Relaxed structures from a DFT study of interstitial Be at the As core of the 90° Shockley partial in GaAs (F-43m)

They can include metastable forms and reference structures, such as a clean host or a free molecule. Learned potentials proposed many of the starting structures, and made any amorphous part.

The defect in the dipole's cell (As288BeGa288, charge +2), relaxed in r2SCAN:
577
Lattice="19.6274 -19.6999 0.0151 21.968 19.6999 -0.0305 0 0 16.0337" pbc="T T T"
Ga 22.726 -15.999 0.009
As 15.684 -13.531 0.01
As 22.625 -13.542 0.006
Ga 18.012 -12.708 0.01
As 10.977 -10.229 0.021
As 17.974 -10.249 0.007
Ga 20.296 -9.437 0.005
As 20.326 -6.978 0.005
As 27.201 -6.995 -0.001
Ga 22.643 -6.16 0.001
Ga 29.503 -6.211 0.018
Ga 8.601 -6.105 0.017
As 8.505 -3.654 0.016
As 22.76 -3.697 0
As 29.564 -3.747 0.014
Ga 3.809 -2.862 0.014
Ga 18.191 -2.872 -0.001
As 18.531 -0.426 -0.001
Ga 1.106 0.415 0.021
As 35.455 2.823 0.002
As 21.13 2.866 -0.003
Ga 16.638 3.75 -0.001
Ga 23.451 3.698 -0.002
Ga 37.77 3.711 -0.013
As 30.543 6.078 0.041
As 16.706 6.184 0.004
As 23.545 6.153 -0.002
Ga 18.994 6.994 -0.003
Ga 25.824 7.031 0.001
Ga 33.024 7.003 -0.007
As 12.131 9.408 -0.015
As 19.015 9.439 0.002
As 25.944 9.468 -0.001
Ga 14.425 10.201 0.025
Ga 21.304 10.274 -0.006
Ga 28.271 10.285 0.016
As 21.275 12.724 -0.01
As 28.247 12.739 -0.005
Ga 16.684 13.461 -0.01
Ga 23.575 13.551 -0.013
As 23.472 16.003 -0.023
Ga 18.849 16.797 -0.02
As 3.447 -0.415 0.076
Ga 7.909 0.398 0.057
Ga 30.66 3.559 0.102
As 14.402 12.641 0.067
Ga 31.874 -3.027 0.216
Ga 13.888 0.617 0.267
As 32.434 -0.635 0.727
Ga 11.644 0.609 1.301
As 34.726 -0.618 1.745
Ga 12.188 -6.042 1.944
As 12.244 -3.564 1.851
As 28.79 -0.459 1.95
Ga 24.314 0.406 1.941
As 10.971 2.929 1.893
Ga 8.704 7.005 1.943
As 16.986 -16.816 2.012
Ga 19.293 -15.985 2.015
As 19.173 -13.534 2.011
As 26.047 -13.51 1.986
Ga 14.484 -12.734 2.011
Ga 21.482 -12.717 2.008
As 14.472 -10.256 2.01
As 21.442 -10.263 2.006
As 28.306 -10.263 1.987
Ga 30.613 -9.514 2
Ga 9.832 -9.368 2.043
Ga 16.813 -9.43 2.013
Ga 23.745 -9.439 2.005
As 30.605 -7.085 2.007
As 16.844 -6.964 2.018
As 23.769 -6.985 2.004
As 9.832 -6.885 2.017
Ga 19.182 -6.155 2.011
Ga 26.073 -6.184 2
As 5.025 -3.665 2.026
As 19.305 -3.695 2.016
As 26.164 -3.721 1.998
Ga 35.107 -3.04 2.009
Ga 21.64 -2.868 2.002
Ga 28.464 -2.936 2.006
Ga 14.689 -2.807 1.978
As 21.964 -0.416 1.984
Ga 17.499 0.409 2.03
Ga 39.275 0.431 1.972
As 4.239 2.87 1.998
As 17.713 2.867 2.003
As 24.613 2.861 1.99
Ga 34.184 3.57 2.007
Ga 20.011 3.698 2.006
Ga 6.494 3.75 1.958
Ga 13.212 3.818 1.967
As 27.11 6.116 1.962
As 34.096 6.072 2.002
As 13.269 6.236 2
As 20.118 6.153 2.003
Ga 15.57 6.983 2.009
Ga 22.411 7.002 2.007
As 15.577 9.418 2.025
As 22.46 9.453 2.001
As 29.466 9.461 2.018
Ga 17.862 10.242 2.008
Ga 24.764 10.289 2.004
As 17.828 12.688 2.007
As 24.757 12.742 1.995
Ga 20.109 13.526 1.997
Ga 27.076 13.58 2.005
As 20.003 15.978 1.984
Ga 22.282 16.818 1.981
As 21.958 19.273 1.985
Ga 32.889 -6.31 2.114
Ga 7.347 -2.787 2.063
As 15.211 -0.398 2.058
Ga 4.649 0.423 2.064
Ga 26.977 3.611 2.059
Ga 29.477 6.998 2.113
As 32.856 -3.877 2.24
As 7.032 -0.338 2.201
As 31.735 2.759 2.17
Ga 31.044 0.381 2.459
As 11.757 -0.359 3.631
Ga 11.198 -2.746 3.912
As 38.077 -0.43 3.914
Ga 27.636 0.389 3.914
Ga 35.697 0.413 3.881
Ga 9.859 3.798 3.922
As 9.847 6.229 3.94
As 20.441 -16.825 4.018
Ga 22.735 -15.997 4.02
As 15.676 -13.541 4.013
As 22.621 -13.547 4.013
Ga 18.005 -12.716 4.012
Ga 24.913 -12.727 4.006
As 10.99 -10.251 4.032
As 17.975 -10.259 4.012
As 24.867 -10.28 4.006
Ga 27.161 -9.485 3.996
Ga 13.319 -9.376 4.008
Ga 20.296 -9.444 4.01
As 20.329 -6.986 4.009
As 27.158 -7.049 4.004
As 13.329 -6.892 3.983
Ga 29.464 -6.337 4.007
Ga 22.642 -6.162 4.006
Ga 15.689 -6.105 4.02
Ga 8.679 -5.989 4.03
As 29.458 -3.915 3.997
As 36.236 -3.769 4.033
As 22.758 -3.704 4.003
As 15.781 -3.641 4.029
As 8.703 -3.487 4.03
Ga 3.783 -2.874 4.019
Ga 18.162 -2.851 4.017
Ga 25.07 -2.889 4
As 3.443 -0.422 4.017
As 25.341 -0.431 3.978
Ga 1.127 0.421 3.995
Ga 14.055 0.396 4.046
Ga 20.867 0.414 4.025
As 14.285 2.869 3.955
As 21.149 2.868 4.004
As 35.423 2.858 4.002
As 7.575 2.996 3.987
Ga 16.577 3.682 4.001
Ga 23.474 3.692 4.009
Ga 37.764 3.701 3.979
As 16.678 6.137 4.011
As 23.585 6.157 3.992
Ga 12.136 7.014 4.002
Ga 18.971 6.964 4.007
Ga 32.956 6.964 4.02
As 12.127 9.441 4.009
As 19.005 9.414 4.007
As 25.973 9.478 3.993
Ga 14.434 10.191 4.038
Ga 21.295 10.258 4.008
Ga 28.307 10.322 4.026
As 21.267 12.71 4
As 28.308 12.797 4.001
Ga 16.684 13.48 4.02
Ga 23.565 13.538 3.998
As 23.455 15.989 3.987
Ga 18.85 16.817 3.981
As 18.522 -0.407 4.074
As 28.161 2.815 4.054
As 30.614 6.091 4.102
Ga 25.878 7.029 4.07
As 14.42 12.62 4.079
Ga 31.671 -3.053 4.241
Ga 30.581 3.604 4.152
Ga 8.072 0.608 4.287
As 31.155 -0.645 4.774
Ga 10.31 0.598 5.326
As 28.851 -0.628 5.765
As 34.778 -0.48 5.927
Ga 39.252 0.42 5.929
As 10.941 2.921 5.904
As 16.962 -16.824 6.017
Ga 19.277 -15.996 6.02
As 19.162 -13.542 6.02
As 26.045 -13.507 6.024
Ga 14.52 -12.694 6.019
Ga 21.473 -12.726 6.018
As 21.433 -10.27 6.017
As 28.308 -10.264 6
As 14.491 -10.229 6.006
Ga 23.735 -9.45 6.008
Ga 30.607 -9.486 6.028
Ga 9.826 -9.376 6.035
Ga 16.826 -9.42 6.015
As 30.6 -7.054 6.036
As 16.858 -6.963 6.009
As 23.755 -6.999 6.012
As 9.832 -6.892 6.029
Ga 19.192 -6.154 6.012
Ga 26.059 -6.213 6.01
Ga 12.183 -6.043 6.008
As 26.126 -3.763 6.011
As 5 -3.695 6.014
As 19.317 -3.699 6.008
As 12.232 -3.56 6.005
Ga 28.423 -3.036 5.987
Ga 21.65 -2.871 6.009
Ga 35.078 -2.947 6.019
Ga 7.307 -2.806 6.014
As 21.984 -0.422 6.018
Ga 24.297 0.427 6.002
As 4.235 2.875 6.012
As 17.694 2.864 6.01
As 24.615 2.876 6.014
Ga 13.231 3.711 5.968
Ga 20.006 3.686 6.006
Ga 26.963 3.69 6.015
Ga 34.242 3.695 6.04
Ga 6.501 3.753 6.017
As 20.122 6.145 6.006
As 13.256 6.161 5.99
As 27.088 6.153 6.015
As 34.162 6.157 6.015
Ga 8.709 6.997 5.961
Ga 15.552 6.957 6.018
Ga 22.426 6.983 6.009
As 15.571 9.399 6.038
As 22.464 9.437 6.005
As 29.463 9.461 6.028
Ga 17.861 10.221 6.012
Ga 24.772 10.264 6.011
As 17.836 12.666 6.011
As 24.751 12.719 5.997
Ga 20.11 13.531 6.003
Ga 27.065 13.556 5.999
As 20.004 15.988 5.99
Ga 22.286 16.827 5.99
As 21.975 19.285 5.964
Ga 32.896 -6.296 6.092
Ga 14.645 -2.778 6.055
As 6.751 -0.4 6.093
Ga 4.47 0.414 6.054
Ga 17.323 0.418 6.071
Ga 29.426 6.992 6.063
As 32.866 -3.86 6.173
As 14.932 -0.33 6.196
As 31.913 2.826 6.163
Ga 32.554 0.438 6.461
As 10.2 -0.387 7.636
Ga 10.818 -2.77 7.912
As 25.505 -0.428 7.938
Ga 27.892 0.411 7.897
Ga 35.932 0.389 7.883
Ga 9.874 3.768 7.923
As 20.432 -16.826 8.026
Ga 22.726 -15.998 8.026
As 15.684 -13.529 8.026
As 22.624 -13.542 8.022
Ga 18.009 -12.708 8.027
Ga 24.907 -12.684 8.015
As 10.988 -10.243 8.038
As 17.974 -10.249 8.024
As 24.879 -10.24 8.015
Ga 13.325 -9.406 8.014
Ga 20.295 -9.436 8.021
Ga 27.182 -9.445 8.004
As 20.326 -6.978 8.022
As 27.2 -6.995 8.015
As 13.36 -6.937 7.989
Ga 22.643 -6.159 8.018
Ga 29.502 -6.208 8.035
Ga 8.599 -6.105 8.033
Ga 15.711 -6.136 8.016
As 36.226 -3.795 8.005
As 8.505 -3.653 8.033
As 15.834 -3.682 8.011
As 22.763 -3.697 8.017
As 29.561 -3.747 8.029
Ga 3.809 -2.862 8.03
Ga 18.192 -2.87 8.016
Ga 25.08 -2.874 8.009
As 18.532 -0.425 8.016
As 38.226 -0.436 7.965
Ga 1.105 0.416 8.037
Ga 20.849 0.417 7.999
As 35.448 2.828 8.02
As 7.631 2.877 7.997
As 21.137 2.868 8.013
As 28.186 2.854 7.987
As 14.36 2.999 8.005
Ga 16.64 3.75 8.015
Ga 23.46 3.705 8.01
Ga 37.763 3.714 8.004
As 30.608 6.109 8.05
As 9.841 6.202 7.96
As 16.713 6.184 8.021
As 23.579 6.16 8.014
Ga 12.136 6.978 7.99
Ga 19.003 6.992 8.014
Ga 25.896 6.988 8.015
Ga 32.947 6.972 8.016
As 12.13 9.41 8.002
As 19.02 9.437 8.019
As 25.948 9.442 8.015
Ga 14.425 10.202 8.042
Ga 21.311 10.269 8.01
Ga 28.271 10.277 8.027
As 21.278 12.721 8.007
As 28.248 12.734 8.011
Ga 16.683 13.463 8.007
Ga 23.579 13.545 8.004
As 23.473 15.998 7.994
Ga 18.847 16.799 7.996
As 3.446 -0.415 8.093
Ga 7.909 0.398 8.073
Ga 30.585 3.623 8.108
As 14.401 12.642 8.084
Ga 31.87 -3.022 8.232
Ga 13.889 0.618 8.284
As 32.431 -0.63 8.74
Ga 11.644 0.609 9.318
As 34.723 -0.617 9.758
As 12.245 -3.563 9.867
Ga 24.317 0.415 9.943
As 10.971 2.93 9.91
As 16.984 -16.816 10.027
Ga 19.291 -15.985 10.031
As 19.172 -13.534 10.028
As 26.046 -13.509 10.003
Ga 14.483 -12.736 10.031
Ga 21.48 -12.717 10.025
As 14.473 -10.257 10.024
As 21.442 -10.263 10.023
As 28.305 -10.262 10.004
Ga 30.613 -9.512 10.017
Ga 9.826 -9.371 10.04
Ga 16.811 -9.429 10.03
Ga 23.744 -9.439 10.022
As 30.603 -7.082 10.025
As 16.844 -6.963 10.034
As 23.769 -6.986 10.021
As 9.833 -6.887 10.031
Ga 19.182 -6.154 10.027
Ga 26.073 -6.184 10.016
Ga 12.187 -6.041 9.957
As 5.025 -3.665 10.043
As 19.306 -3.694 10.032
As 26.165 -3.724 10.013
Ga 35.105 -3.037 10.025
Ga 21.641 -2.865 10.016
Ga 28.466 -2.941 10.028
Ga 14.689 -2.807 9.994
As 28.793 -0.479 9.961
As 21.968 -0.414 9.999
Ga 17.499 0.41 10.046
Ga 39.273 0.431 9.987
As 4.239 2.87 10.014
As 17.715 2.867 10.02
As 24.631 2.866 10
Ga 34.165 3.579 10.024
Ga 20.013 3.697 10.018
Ga 26.994 3.661 10.007
Ga 6.494 3.75 9.975
Ga 13.212 3.819 9.983
As 27.1 6.133 10.01
As 34.108 6.079 10.007
As 13.27 6.237 10.015
As 20.127 6.152 10.021
Ga 8.704 7.006 9.96
Ga 15.572 6.983 10.024
Ga 22.427 6.995 10.013
Ga 29.441 6.965 10.047
As 15.578 9.418 10.041
As 22.467 9.448 10.018
As 29.469 9.444 10.027
Ga 17.864 10.241 10.023
Ga 24.775 10.279 10.011
As 17.828 12.688 10.022
As 24.761 12.735 10.014
Ga 20.11 13.526 10.011
Ga 27.077 13.579 10.016
As 20.003 15.978 9.999
Ga 22.282 16.817 9.996
As 21.957 19.273 10.001
Ga 32.887 -6.308 10.131
Ga 7.347 -2.787 10.079
As 15.211 -0.398 10.075
Ga 4.648 0.423 10.081
As 7.031 -0.337 10.218
As 31.713 2.77 10.154
As 32.854 -3.874 10.255
Ga 31.036 0.393 10.467
As 11.757 -0.359 11.648
Ga 11.198 -2.746 11.928
As 38.076 -0.43 11.93
Ga 27.634 0.391 11.906
Ga 35.695 0.412 11.894
Ga 9.859 3.798 11.939
Ga 25.876 7.029 11.938
As 20.441 -16.825 12.033
Ga 22.735 -15.997 12.036
As 15.678 -13.542 12.03
As 22.621 -13.547 12.03
Ga 18.006 -12.717 12.031
Ga 24.913 -12.727 12.022
As 10.989 -10.251 12.036
As 17.975 -10.26 12.028
As 24.866 -10.28 12.023
Ga 27.161 -9.485 12.013
Ga 13.319 -9.376 12.018
Ga 20.296 -9.444 12.027
As 20.329 -6.986 12.026
As 27.158 -7.049 12.021
As 13.329 -6.892 11.998
Ga 29.464 -6.338 12.029
Ga 22.641 -6.162 12.022
Ga 15.689 -6.106 12.036
Ga 8.679 -5.988 12.04
As 29.459 -3.917 12.019
As 36.236 -3.77 12.047
As 22.758 -3.704 12.018
As 15.781 -3.641 12.045
As 8.702 -3.487 12.046
Ga 3.783 -2.874 12.034
Ga 18.162 -2.851 12.032
Ga 25.07 -2.889 12.012
As 3.443 -0.422 12.033
As 25.34 -0.43 11.984
Ga 1.127 0.421 12.01
Ga 20.866 0.414 12.035
As 28.16 2.818 12.025
As 14.285 2.869 11.971
As 21.149 2.868 12.019
As 35.421 2.857 12.01
As 7.575 2.996 12.004
Ga 16.577 3.682 12.017
Ga 23.474 3.693 11.999
Ga 37.763 3.701 11.995
As 16.678 6.137 12.027
As 9.847 6.229 11.956
As 23.584 6.157 12.025
Ga 12.136 7.014 12.017
Ga 18.971 6.964 12.02
Ga 32.957 6.964 12.012
As 12.127 9.441 12.025
As 19.005 9.414 12.022
As 25.972 9.477 12.025
Ga 21.295 10.258 12.018
Ga 28.306 10.323 12.012
As 21.267 12.71 12.016
As 28.308 12.798 12.015
Ga 16.684 13.479 12.034
Ga 23.565 13.538 12.011
As 23.455 15.989 12.002
Ga 18.85 16.817 11.996
As 18.521 -0.407 12.09
Ga 14.055 0.396 12.062
Ga 30.577 3.603 12.147
As 30.612 6.088 12.068
Ga 14.434 10.191 12.053
As 14.42 12.621 12.094
Ga 31.671 -3.052 12.259
Ga 8.071 0.608 12.304
As 31.158 -0.639 12.787
Ga 10.31 0.598 13.342
As 28.849 -0.622 13.765
As 34.783 -0.484 13.944
Ga 39.252 0.418 13.944
As 10.941 2.92 13.921
As 16.963 -16.825 14.032
Ga 19.279 -15.997 14.036
As 19.164 -13.542 14.038
As 26.045 -13.508 14.04
Ga 14.525 -12.694 14.037
Ga 21.475 -12.726 14.036
As 21.434 -10.27 14.034
As 28.308 -10.264 14.017
As 14.49 -10.23 14.02
Ga 30.608 -9.489 14.045
Ga 9.835 -9.37 14.033
Ga 16.828 -9.421 14.031
Ga 23.736 -9.45 14.025
As 16.857 -6.964 14.025
As 23.755 -6.999 14.029
As 9.832 -6.889 14.044
Ga 19.192 -6.155 14.028
Ga 26.059 -6.214 14.027
Ga 12.184 -6.043 14.021
As 26.126 -3.762 14.026
As 5 -3.695 14.031
As 19.315 -3.7 14.024
As 12.232 -3.56 14.021
Ga 28.424 -3.039 14.009
Ga 35.081 -2.951 14.035
Ga 21.648 -2.874 14.023
Ga 7.308 -2.807 14.029
As 21.978 -0.424 14.032
Ga 24.291 0.416 14.004
As 4.235 2.875 14.029
As 17.693 2.864 14.027
As 24.592 2.871 14.028
Ga 26.937 3.641 13.969
Ga 13.231 3.711 13.985
Ga 20.005 3.686 14.019
Ga 6.501 3.752 14.033
As 20.113 6.146 14.024
As 34.156 6.148 14.014
As 13.255 6.16 14.006
Ga 8.71 6.996 13.978
Ga 15.55 6.957 14.032
Ga 22.41 6.99 14.017
Ga 29.462 7.037 13.996
As 22.457 9.441 14.023
As 29.459 9.488 14.041
Ga 17.86 10.222 14.027
Ga 24.761 10.274 14.019
As 17.835 12.667 14.026
As 24.748 12.725 14.015
Ga 20.11 13.532 14.017
Ga 27.063 13.556 14.012
As 20.004 15.988 14.005
Ga 22.286 16.827 14.005
As 21.975 19.286 13.98
As 30.602 -7.056 14.054
Ga 32.896 -6.297 14.108
Ga 14.645 -2.779 14.071
As 6.75 -0.401 14.11
Ga 4.47 0.413 14.07
Ga 17.323 0.417 14.086
Ga 34.254 3.683 14.054
As 27.088 6.144 14.059
As 15.57 9.399 14.054
As 32.868 -3.86 14.189
As 14.932 -0.33 14.213
As 31.921 2.812 14.154
Ga 32.559 0.423 14.483
As 10.2 -0.388 15.652
Ga 10.819 -2.771 15.929
Ga 27.881 0.36 15.898
Ga 35.936 0.382 15.901
Ga 9.874 3.768 15.94
As 20.433 -16.827 16.043
Ga 24.909 -12.684 16.032
As 24.879 -10.24 16.032
Ga 13.334 -9.407 16.03
Ga 27.183 -9.445 16.021
As 13.357 -6.938 16.006
Ga 15.711 -6.138 16.033
As 36.228 -3.796 16.022
As 15.832 -3.683 16.027
Ga 25.08 -2.883 16.026
As 25.488 -0.424 15.954
As 38.23 -0.438 15.982
Ga 20.847 0.413 16.017
As 7.631 2.876 16.014
As 28.205 2.901 16.018
As 14.359 2.999 16.022
Be 28.218 5.414 16
As 9.841 6.201 15.977
Ga 12.137 6.976 16.007
